Calculated properties

crystal  symmetry  method  result
LaRhAl₃  I4mm  r2SCAN  interband ε_2 at 3 eV 11; interband ε_2 at 5 eV 9.6
CrMnCoGe  F4̄3m  r2SCAN  interband ε_2 at 3 eV 20; interband ε_2 at 5 eV 9.7
Zr₂V₃Rh  R3̄m  r2SCAN  interband ε_2 at 3 eV 18; interband ε_2 at 5 eV 14
MgAu₈Ge₂  C2/m  r2SCAN  interband ε_2 at 3 eV 8.8; interband ε_2 at 5 eV 4.9
Sc₂TaCo₃  Cmmm  r2SCAN  interband ε_2 at 3 eV 20; interband ε_2 at 5 eV 12
AuNbS₂  P6̄m2  r2SCAN  interband ε_2 at 3 eV 10; interband ε_2 at 5 eV 13
ordered CuGe₀.₅Si₀.₅As₂  I4̄  r2SCAN  interband ε_2 at 3 eV 8.6; interband ε_2 at 5 eV 10
G-phase Hf₆Ni₁₆Si₇  -  r2SCAN  interband ε_2 at 3 eV 13; interband ε_2 at 5 eV 8.2
Pd2NbIn  P4/mmm  r2SCAN  interband ε_2 at 0.5 eV 53; interband ε_2 at 0.75 eV 34; interband ε_2 at 1 eV 21; interband ε_2 at 1.25 eV 19; interband ε_2 at 1.5 eV 19; interband ε_2 at 2 eV 14
BaIn6Ga2  P4/mmm  r2SCAN  interband ε_2 at 0.5 eV 157; interband ε_2 at 0.75 eV 84; interband ε_2 at 1 eV 52; interband ε_2 at 1.25 eV 48; interband ε_2 at 1.5 eV 46; interband ε_2 at 2 eV 28
FeCoGe₄  I4/mcm  r2SCAN  interband ε_2 at 3 eV 23; interband ε_2 at 5 eV 15
Ta₁₀Ga₆N  P3̄1m  r2SCAN  interband ε_2 at 0.5 eV 53; interband ε_2 at 0.75 eV 39; interband ε_2 at 1 eV 33; interband ε_2 at 1.25 eV 28; interband ε_2 at 1.5 eV 23; interband ε_2 at 2 eV 25
Mg2Co3Zn  R-3m  r2SCAN  interband ε_2 at 0.5 eV 54; interband ε_2 at 0.75 eV 57; interband ε_2 at 1 eV 42; interband ε_2 at 1.25 eV 24; interband ε_2 at 1.5 eV 18; interband ε_2 at 2 eV 17
Mg8RhBi2  C2/m  r2SCAN  interband ε_2 at 0.5 eV 26; interband ε_2 at 0.75 eV 20; interband ε_2 at 1 eV 28; interband ε_2 at 1.25 eV 32; interband ε_2 at 1.5 eV 27; interband ε_2 at 2 eV 23
SrPt₂Sb₂  I4/mmm  r2SCAN  interband ε_2 at 0.5 eV 41; interband ε_2 at 0.75 eV 16; interband ε_2 at 1 eV 9.4; interband ε_2 at 1.25 eV 8.4; interband ε_2 at 1.5 eV 12; interband ε_2 at 2 eV 19
NaPt3O4  Pm-3n  r2SCAN  interband ε_2 at 3 eV 6.0; interband ε_2 at 5 eV 5.3
ScIn2Al  P4/mmm  r2SCAN  interband ε_2 at 0.5 eV 13; interband ε_2 at 0.75 eV 13; interband ε_2 at 1 eV 18; interband ε_2 at 1.25 eV 34; interband ε_2 at 1.5 eV 39; interband ε_2 at 2 eV 39
Bi₂Rh₂O₇ pyrochlore  -  r2SCAN  interband ε_2 at 0.5 eV 5.9; interband ε_2 at 0.75 eV 9.5; interband ε_2 at 1 eV 10; interband ε_2 at 1.25 eV 8.3; interband ε_2 at 1.5 eV 7.1; interband ε_2 at 2 eV 1.6
Ca₂Rh₃Ga  R3̄m  r2SCAN  interband ε_2 at 0.5 eV 55; interband ε_2 at 0.75 eV 53; interband ε_2 at 1 eV 45; interband ε_2 at 1.25 eV 35; interband ε_2 at 1.5 eV 24; interband ε_2 at 2 eV 22
BaPdPtGa  R3m  r2SCAN  interband ε_2 at 0.5 eV 89; interband ε_2 at 0.75 eV 45; interband ε_2 at 1 eV 28; interband ε_2 at 1.25 eV 15; interband ε_2 at 1.5 eV 11; interband ε_2 at 2 eV 8.9
La2PtAg  P21/m  r2SCAN  interband ε_2 at 3 eV 9.8; interband ε_2 at 5 eV 6.4
MgIn₄Ga₄  I4/mmm  r2SCAN  interband ε_2 at 3 eV 4.9; interband ε_2 at 5 eV 1.0
Ta₅Ga₂Al  I4/mcm  r2SCAN  interband ε_2 at 0.5 eV 77; interband ε_2 at 0.75 eV 48; interband ε_2 at 1 eV 31; interband ε_2 at 1.25 eV 25; interband ε_2 at 1.5 eV 26; interband ε_2 at 2 eV 21
Ta₂Al₃  Fdd2  r2SCAN  interband ε_2 at 3 eV 18; interband ε_2 at 5 eV 13
SrPdSn₂  Cmcm  r2SCAN  interband ε_2 at 0.5 eV 35; interband ε_2 at 0.75 eV 27; interband ε_2 at 1 eV 17; interband ε_2 at 1.25 eV 14; interband ε_2 at 1.5 eV 11; interband ε_2 at 2 eV 12
Ca₃RhIn₃Ge₂  P6̄2m  r2SCAN  interband ε_2 at 3 eV 14; interband ε_2 at 5 eV 5.4
LaYAu₄  C2/m  r2SCAN  interband ε_2 at 0.5 eV 20; interband ε_2 at 0.75 eV 21; interband ε_2 at 1 eV 25; interband ε_2 at 1.25 eV 23; interband ε_2 at 1.5 eV 17; interband ε_2 at 2 eV 13
KNi₂S₂  I4/mmm  r2SCAN  interband ε_2 at 3 eV 0.71; interband ε_2 at 5 eV 6.6
ZrCuGa  P6₃/mmc  r2SCAN  interband ε_2 at 0.5 eV 43; interband ε_2 at 0.75 eV 30; interband ε_2 at 1 eV 26; interband ε_2 at 1.25 eV 22; interband ε_2 at 1.5 eV 22; interband ε_2 at 2 eV 24
Ta₆MnIn  Pm3̄  r2SCAN  interband ε_2 at 3 eV 14; interband ε_2 at 5 eV 11
Y₈NTe₃S₃  R3̄m  r²SCAN+rVV10  interband ε_2 at 3 eV 5.2; interband ε_2 at 5 eV 5.8
Ba₃PdCu  P2₁/m  r2SCAN  interband ε_2 at 3 eV 7.8; interband ε_2 at 5 eV 2.5